Computed values

* Ag2GaAlO4 in P-6m2: DFT (PBE) density 6.548 g/cm³, mean distance to the nearest neighbour 2.018 Å, lattice constant a 2.976 Å, lattice constant c 24.89 Å, mean distance from the Ag site to its 2 nearest neighbours 2.121 Å
* ordered Sc0.4In0.2Al0.4N in R-3m, rhombohedral, uniaxial strain ε = +2% along [0001]: DFT-LDA calculated band gap 1.31 eV